carbon at an interstitial site near the interface of nitrided SiO2 with the polar basal faces of 4H-SiC, 0.6 Å into the amorphous SiO2 from interface 2, the C face, (000-1), of 4H-SiC against nitrided SiO2, bonded to 1 C + 1 O at charge +2, bonded to 1 C + 1 O + 1 Si at charge -2 by DFT-HSE06 (remark: one site in one model; the defect moves or rebonds away from this site; this method missed its lab check) -> isotropic C-13 hyperfine coupling of the atom with the largest spin density, charge state -1 93.3 MHz
defect complex of C_O and H near the interface of amorphous SiO2 on amorphous InGaZnO4, 2.2 Å into the amorphous InGaZnO4 from interface 2 by DFT-HSE06 (remark: one site in one model; this method missed its lab check) -> isotropic C-13 hyperfine coupling of the atom with the largest spin density, charge state 0 58.2 MHz
interstitial C near the interface of Al2O3 on 4H-SiC(0001), 2.8 Å into the amorphous Al2O3 from interface 1, the Si face, (0001), of 4H-SiC against Al2O3, bonded to 1 Al + 2 O at charge +2, bonded to 2 Al + 1 H + 1 O at charge -2 by DFT-HSE06 (remark: one site in one model; this method missed its lab check) -> isotropic C-13 hyperfine coupling of the atom with the largest spin density, charge state +1 122.8 MHz